Al3 Fe5 in Cmmm by MEAM (force field) (remark: without LO-TO splitting) -> maximum zone-center phonon frequency (no LO-TO splitting) 432 cm-1
C6H6Se4 in P21 by MS0 -> theoretical energy gap 1.21 eV
C5Cl3MnO5Sn in P21/c, +2% biaxial strain in the (001) plane by DFT-r2SCAN -> theoretical energy gap 3.87 eV
MgLa2SiO6 in R-3 by DFT-r2SCAN -> ΔEf -3.50 eV per atom
Mo2 Se2 Te4 V1 in P3m1, +2% biaxial strain in the (0001) plane, other dimensions held by revTPSS -> maximum local spin moment 1.179 Bohr magnetons
Al4B2N4AsP in Cm by PET-OMat-S (machine-learned potential) -> Debye temperature derived from elastic moduli 756.9 K
Al1 Pd3 in P63/mmc by MACE-MPA-0 (machine-learned potential) -> elastic stiffness coefficient c44 9.30 GPa, polycrystalline Poisson's ratio ν (Hill average) 0.423
Ni1 Ti2 W3 in C2, at 2 GPa by DFT-r2SCAN -> DOS near EF (about ±0.2 eV) 0.825 states/eV per atom
Al1 Ga1 in R-3m by DFT (LDA) (remark: without LO-TO splitting) -> maximum zone-center phonon frequency (no LO-TO splitting) 262 cm-1
HgZnSSe in P63mc by PBE0 -> theoretical energy gap 1.87 eV
Cd1 N1 Rh1 Sr2 in P4/mmm, +2% uniaxial strain along [001] by DFT-r2SCAN -> lattice parameter along the a axis 5.434 angstrom, lattice constant c 3.902 angstrom, mass density 5.830 g/cm³, mean NN distance 2.536 angstrom, shortest bond length from Rh to its first coordination sphere 1.951 angstrom, maximum first-shell Rh–neighbour separation r_max 1.951 angstrom
Co1 Fe1 Li1 O3 in C2 by DFT (LDA) (remark: doubtful: it includes the strain energy of another functional's geometry) -> ΔEf -1.57 eV per atom
C2 Ge3 Si5 in Cm by GFN1-xTB (tight binding) -> average volume per atom 17.8 A^3/atom
La2NiGa10 in I4/mmm, +3% biaxial strain in the (100) plane, other dimensions held by DFT-r2SCAN (remark: doubtful) -> strain-induced change in total energy 16.05 meV per atom
S1 Se6 Sn1 Zn6 in R3m by DFT-r2SCAN -> effective mass of electrons 0.17 m_0
Mg3 Mn3 Se2 Te4 in P3m1 by DFT-PBEsol -> mass density 4.240 g/cm³, mean NN distance 2.633 angstrom, lattice parameter along the a axis 4.384 angstrom, lattice constant c 21.32 angstrom, average of the 4 shortest interatomic distances from the Mn site 2.684 angstrom
As2 Nb1 in C2/m, +1.2% biaxial strain in the (001) plane by PET-OMat-S (machine-learned potential) -> strain-induced change in total energy 3.959 meV per atom, direction-averaged in-plane stress σip (positive for tension) 2.712 GPa
HfPd2In in P4/mmm by PET-OMat-S (machine-learned potential) -> ΔEf -0.54 eV per atom
C5 Si4 Zr1 in P3m1 by PET-MAD-S 1.6 (machine-learned potential) (remark: doubtful: the cell is unstable against strain in DFT) -> elastic stiffness coefficient c11 394.6 GPa, elastic stiffness coefficient c12 94.52 GPa, elastic stiffness coefficient c13 66.25 GPa, elastic stiffness coefficient c33 456.3 GPa, elastic stiffness coefficient c44 -52.16 GPa
Cd4 S2 Se1 Te1 in P-4m2 by PET-OMAD-S (machine-learned potential) -> ΔEf -0.53 eV per atom
Cu4 Mn5 Ni1 in P3m1 by SevenNet-0 (machine-learned potential) (remark: not the ground state) -> ΔEf 0.18 eV per atom
C34H30N4S2 in P-1, at 4 GPa by r2SCAN+D3(BJ) -> lattice parameter along the a axis 4.042 angstrom, b-axis length 8.727 angstrom, lattice constant c 16.36 angstrom, mass density 1.667 g/cm³, mean NN distance 1.172 angstrom, shortest bond length from H to its first coordination sphere 1.076 angstrom
Pt3 Ti1 in Pmmn by revTPSS (remark: doubtful: it includes the strain energy of another functional's geometry) -> ΔEf -0.83 eV per atom
Co2 Ni1 Si5 Ti1 in P3m1 by DFT-r2SCAN -> ΔEf -0.48 eV per atom